Simulation summary

We ran PET-MAD-S 1.6 (machine-learned potential) on Ba2Ca3Ag2 (C2/m) (remark: doubtful: it relaxed to a cell whose proportions differ from the given one's by over 8%) and found that its lowest optical phonon at the zone centre (negative if imaginary) is 52.31 cm⁻¹.
We ran r2SCAN on Cu2P(111) surface (Fm-3m) (film 9.4 angstroms in thickness) and found that its mean distance to the nearest neighbour is 2.307 Å, its distance between the film's outermost nuclei is 7.042 Å and its shortest distance between two atoms is 2.246 Å.
When CoNb8 (I4/mmm) is calculated with r2SCAN, the bulk modulus is 184 GPa.
We ran r2SCAN+SOC on hexagonal diplatinum silicide and found that its density of states within about 0.4 eV of the Fermi level is 0.214 states/eV per atom.
We ran HSE06 on arsenic incorporated on the phosphorus sublattice in MnBaP2S8 (P-3) (1/6 substitution) (remark: doubtful: the result may have an error that comes from the set-up or the analysis) and found that its calculated widest gap near the Fermi level is 0.618 eV.
When SnPdAu2 (I-4m2) is calculated with r2SCAN, the energy of formation is -0.17 eV per atom.
We ran r2SCAN on a neutral cobalt-on-rhodium antisite (next to 6 La and 1 Pt) in PtCoRh2La6 (R3) (relative to the pure elements, supercell of 30 atoms) and found that its defect formation energy is 1.94 eV.
When molybdenum incorporated on the platinum sublattice in fluorite-type platinum dialuminide (Fm-3m) (1/16 substitution) is calculated with M06-SX, the density of states within about 0.4 eV of the Fermi level is 0.281 states/eV per atom.
We ran r2SCAN+SOC on Al3PtRhRu (Amm2) and found that its density of states within about 0.2 eV of the Fermi level is 0.207 states/eV per atom.
When La3B2N4 (Immm) is calculated with r2SCAN, the density of states within about 0.2 eV of the Fermi level is 0.116 states/eV per atom.
When the neutral hydrogen interstitial in Ni6HfSi4 (P-6m2) (supercell of 33 atoms) is calculated with HSE06, the density of states within about 0.4 eV of the Fermi level is 0.323 states/eV per atom.
We ran r2SCAN on a neutral Y interstitial in YCuP (P63/mmc) (24-atom cell, from the pure elements) and found that its defect formation energy is 5.01 eV.
When tin incorporated on the gallium sublattice in Ga2Ru3La5 (I213) (1/8 substitution) is calculated with r2SCAN+D3(BJ)-ATM, the substitution energy is -0.21 eV.
When KRbSb2S4 (C2) is calculated with MACE-MPA-0 (machine-learned potential) (remark: without LO-TO splitting), the top optical phonon is 320 cm⁻¹.
When CuAg3 (P4/mmm) is calculated with r2SCAN+SOC, the volume is 15.8 Å³ per atom.
We ran r2SCAN on selenium incorporated on the iron sublattice in FeLa2LiO6 (R-3) (1/4 substitution) (remark: not the ground state) and found that its net spin moment of the cell is 8 μB and its largest spin moment on one atom is 2.221 μB.
We ran r2SCAN on tin incorporated on the magnesium sublattice in Zn4YMg (P6/mmm) (1/6 substitution) and found that its substitution energy is 0.41 eV.
We ran AM05 on the neutral palladium vacancy (site 5 of 5) in BiPd12Y3 (P4/mmm) (relative to the pure elements, supercell of 32 atoms) (remark: doubtful: it includes the strain energy of another functional's geometry) and found that its defect formation energy is 1.52 eV.
We ran r2SCAN on GaAg6Au5 (C2/m) and found that its lattice constant a is 9.703 Å, its lattice constant b is 8.758 Å and its lattice constant c is 4.952 Å.
When ordered ZrIn0.5Al0.5(110) surface (P4/mmm) (film 6.5 angstroms in thickness) is calculated with PET-OMAD-S (machine-learned potential), the surface energy is 1.52 J/m².
We ran r2SCAN on TaVGe (Imma) and found that its lattice constant a is 4.948 Å, its lattice constant b is 5.164 Å, its lattice constant c is 7.041 Å, its density is 11.24 g/cm³, its mean distance to the nearest neighbour is 2.632 Å and its mean distance from Ge to its 6 nearest neighbours is 2.533 Å.
We ran N12 on LaTiSb2 (P4/nmm) and found that its density of states within about 0.4 eV of the Fermi level is 0.880 states/eV per atom.
We ran r2SCAN on Hf3Co2Si3 (Cmcm) and found that its lattice constant a is 3.800 Å, its lattice constant b is 9.899 Å, its lattice constant c is 12.71 Å, its density is 10.24 g/cm³, its mean distance to the nearest neighbour is 2.433 Å and its mean distance from Si to its 9 nearest neighbours is 2.602 Å.
When GaNiTa (P-62m) is calculated with BEEF-vdW (remark: doubtful: it includes the strain energy of another functional's geometry), the energy of formation is -0.27 eV per atom.
When SnIn2Rh2(100) surface (P4/mbm) (film 3.5 angstroms in thickness) is calculated with HISS+SOC (remark: doubtful: it includes the strain energy of another functional's geometry), the surface energy is 1.40 J/m².
We ran SevenNet-l3i5 (machine-learned potential) on Na2TeF6 (P312) and found that its volume is 15.9 Å³ per atom.
We ran PBEsol on Na2KP (Pmmn) and found that its calculated band gap is 0.29 eV.
We ran PET-OMat-S (machine-learned potential) on AlZnHf4N2 (P-6m2) and found that its energy of formation is -1.04 eV per atom.
When arsenic incorporated on the sulfur sublattice (site 2 of 5) in W2NbS5Te (Cm) (x_As = 20%) is calculated with r2SCAN, the density of states within about 0.4 eV of the Fermi level is 0.483 states/eV per atom.
We ran PET-OMat-S (machine-learned potential) on MoCrY2CSi2 (Cm) and found that its energy of formation is -0.60 eV per atom.
When AlCoVTi (F-43m) is calculated with r2SCAN+rVV10, the energy of formation is -0.42 eV per atom.
When platinum(II,IV) oxide (Pm-3n) is calculated with HSE06, the calculated band gap is 0.00 eV.